Computed values

bare InP(110), Ti atom (in C6H18N3Ti; bonded to 3 N, and to P of the surface) of the adsorbed product of the step Ti(NMe2)4 → Ti(NMe2)3* + NMe2*, coverage 0.68 per nm² by r²SCAN ΔSCF on r²SCAN+rVV10 geometries (remark: not checked against measurements; the product may have lower forms; less sure, as electrons probably drifted into a level that the hole pulls down; less sure for a transition metal in a compound) => core-level Ti 2p3/2 binding-energy shift (relative to Ti bonded to 4 N in gaseous Ti(NMe2)4) 0.23 eV, final-state (screening) part of the Ti 2p3/2 shift (relative to Ti bonded to 4 N in gaseous Ti(NMe2)4) -1.98 eV
clean Ge(100)-p(2×2) with buckled dimers, Ti atom (in Cl3Ti; bonded to 3 Cl, and to 2 Ge of the surface) of the adsorbed product of the step TiCl4 → TiCl3* + Cl*, at a coverage of 0.78/nm² by PBEsol ΔSCF on r²SCAN+rVV10 geometries (remark: not checked against measurements; the product may have lower forms; less sure, as electrons probably drifted into a level that the hole pulls down; less sure for a transition metal in a compound) => core-level Ti 2p3/2 binding-energy shift (relative to Ti bonded to 4 Cl in gaseous TiCl4) -4.24 eV
bare anatase TiO2(101), surface Ti atom (bonded to 5 O, and to S of the adsorbate; 0.8 Å below the adsorbate-free surface's top heavy atom) beside intact adsorbed MeSH, coverage 0.86 per nm² by r²SCAN ΔSCF on r²SCAN+rVV10 geometries (remark: its lab check passed, but had no case like this; less sure for a transition metal in a compound) => core-level Ti 2p3/2 binding-energy shift (relative to the substrate's own line) -0.12 eV, initial-state part of the Ti 2p3/2 shift (relative to the substrate's own line) -0.24 eV, final-state (screening) part of the Ti 2p3/2 shift (relative to the substrate's own line) 0.12 eV
clean (001)-oriented C54 TiSi₂ surface, surface Ti atom (bonded to 6 Si, and to C of the adsorbate; 0.1 Å above the adsorbate-free surface's top heavy atom) beside reacted Mo(CO)6 (split into C6MoO5 (on Si and Ti) and O (on Si and Ti)), at a coverage of 0.64/nm² by PBEsol ΔSCF on r²SCAN+rVV10 geometries (remark: its lab check passed, but had no case like this; the thin slab distorts; the surface is metastable, as it has a lower form; other products may be lower) => core-level Ti 2p3/2 binding-energy shift (relative to the substrate's own line) 0.66 eV
(0001) face of SiC (4H polytype) bearing one OH per uppermost Si atom, Ti atom (in C6H18N3Ti; bonded to 3 N, and to O of the surface) of the adsorbed product of the step O-H* + Ti(NMe2)4 → O-Ti(NMe2)3* + HNMe2, at a coverage of 1.02/nm² by PBEsol ΔSCF on r²SCAN+rVV10 geometries (remark: not checked against measurements; an idealized termination; the product may have lower forms; less sure for a transition metal in a compound) => core-level Ti 2p3/2 binding-energy shift (relative to Ti bonded to 4 N in gaseous Ti(NMe2)4) 0.63 eV
bare TiN(100), surface Ti atom (bonded to 5 N, and to Cl of the adsorbate; 0.1 Å below the adsorbate-free surface's top heavy atom; one of 2 alike) beside intact adsorbed SiMe2Cl2, coverage 0.86 per nm² by RPBE ΔSCF on r²SCAN+rVV10 geometries (remark: its lab check passed, but had no case like this; partly dissociated, with a bond stretched by over 18%; at best metastable, as a reacted form is lower) => core-level Ti 2p3/2 binding-energy shift (relative to the substrate's own line) 0.05 eV
bare Al(111) surface, Ti atom (bonded to 4 N, and to 2 Al of the surface) of intact adsorbed Ti(NMe2)4, at a coverage of 0.91/nm² by RPBE ΔSCF on r²SCAN+rVV10 geometries (remark: not checked against measurements; partly dissociated, with a bond stretched by over 18%; less sure for a transition metal in a compound) => core-level Ti 2p3/2 binding-energy shift (relative to Ti bonded to 4 N in gaseous Ti(NMe2)4, after adding the adsorbate-free surface's work function) -1.31 eV
hydroxylated m-HfO₂(1̄11) slab with 2.3 singly coordinated and 2.3 bridge-bonded OH groups per nm² of surface, Ti atom (in C6H14O2Ti; bonded to 2 O, and to 3 O of the surface) of the adsorbed product of the step O-H* + O-Ti(OiPr)3* → (O)2Ti(OiPr)2* + iPrOH (earlier: Ti(OiPr)4 binds at O-H and loses OiPr as iPrOH), at a coverage of 0.76/nm² by PBEsol ΔSCF on r²SCAN+rVV10 geometries (remark: not checked against measurements; the product may have lower forms; less sure for a transition metal in a compound) => core-level Ti 2p3/2 binding-energy shift (relative to Ti bonded to 4 O in gaseous Ti(OiPr)4) -0.15 eV